PBEsol gives Pd7SeTe8 (space group C2/m) (middle pair) a density of states within about 0.4 eV of the Fermi level of 0.527 states/eV per atom.
PBEsol gives the (112̄0) surface of InGa₂B₂Sb₅ (space group R3m, rhombohedral) (4.1 Å thick) an ionization potential of 5.03 eV.
LDA (VWN) predicts that V3Mo (space group Fm-3m) has a density of states within about 0.4 eV of the Fermi level of 1.401 states/eV per atom.
r2SCAN gives the (0 1 0) surface of AgCu₂AuSn₂ (space group Cmcm, orthorhombic) (12.6 Å thick) a density of states within about 0.2 eV of the Fermi level of 0.294 states/eV per atom.
r2SCAN gives PrNiON (space group Pmmm, orthorhombic) a density of states within about 0.4 eV of the Fermi level of 0.910 states/eV per atom, a spin polarisation near the Fermi level of 69.57 % and a largest spin moment on one atom of 1.650 μB.
HSE06 predicts that the (1 1 0) surface of ordered Sc₀.₅In₀.₂₅Al₀.₂₅N (space group P4/mmm, tetragonal) (4.4 Å thick) has a surface energy of 1.03 J/m².
PBEsol gives a Ni_Fe center in Sc₂FeC₂ (space group C2/m, monoclinic) (sublattice concentration 1/6) a density of states within about 0.4 eV of the Fermi level of 0.627 states/eV per atom, a spin polarisation near the Fermi level of 4.18 %, a net spin moment of the cell of 2.423 μB and a largest spin moment on one atom of 0.614 μB.
MACE-MPA-0 (machine-learned potential) predicts that the (1 1 0) surface of Hf₃Se (space group I4̄, tetragonal) (15.3 Å thick) has a surface energy of 1.22 J/m².
PBEsol gives a S_As center in Sr₂CaNAs (space group Imma, orthorhombic) (sublattice concentration 1/6) (remark: doubtful) a net spin moment of the cell of 0.084 μB and a largest spin moment on one atom of 0.002 μB.
PBEsol predicts that the (1 0 0) surface of BaIr₄In₆ (space group I4̄2m, tetragonal) (10.5 Å thick) has a work function of 4.12 eV.
PBEsol gives Ba₂HgSbBi (space group Cmc2₁, orthorhombic) (remark: without LO-TO splitting) a highest zone-center phonon frequency of 117 cm⁻¹.
r2SCAN gives a (101) film of Cu2Al5 (about 8 Å thick, with Ni for the outermost Cu) a density of states within about 0.2 eV of the Fermi level of 0.365 states/eV per atom.
r²SCAN+rVV10 gives the (001) surface of Pd3AsSe (space group C2/m) (12.8 Å film) a work function of 5.02 eV.
MS1 predicts that the (100) surface of Hf4AlP (space group I422) (13.1 Å film) has a computed band gap of 0.00 eV.
r²SCAN+D3(BJ) gives a Ti_Y center in A-type Y₂O₃ (space group P3̄m1, trigonal) (sublattice concentration 1/18) (remark: doubtful: the run may have ended in a false, metastable or unconverged electronic or spin state) a substitution energy of 2.88 eV.
r2SCAN gives Hf2Zr2CoRuSi4 (space group Cm) a density of states within about 0.4 eV of the Fermi level of 0.525 states/eV per atom and an energy of mixing from HfZrCoSi2 and HfZrRuSi2 in the C2/m structure of 10.43 meV/atom.